| Compound | Space group | Functional | Remark | Average electron effective mass [m_0] |
|---|---|---|---|---|
| MgAg$_{2}$SiSe$_{2}$S$_{2}$ | Pc | HLE16 | - | 0.33 |
| ordered CaTe$_{0.25}$Se$_{0.75}$ | R$\bar{3}$m | AM05 | - | 0.38 |
| NaTlS$_{5}$ | Cm | DFT (r2SCAN) | - | 0.67 |
| Na$_{2}$CdHfSe$_{2}$Te$_{2}$ | Fmm2 | r2SCAN+D3(BJ) | doubtful | 0.48 |
| HfIrCuSn | I$\bar{4}$m2 | DFT (r2SCAN) | doubtful: the gap is so narrow that the bands may be inverted | 1.55 |
| K2NaAu3C6 | C2/m | WC | - | 0.38 |
| SrCa$_{2}$Se$_{3}$ | P$\bar{3}$m1 | hybrid DFT (HSE06) | - | 0.38 |
| Ba$_{2}$AuP | Fm$\bar{3}$m | rSCAN | - | 0.17 |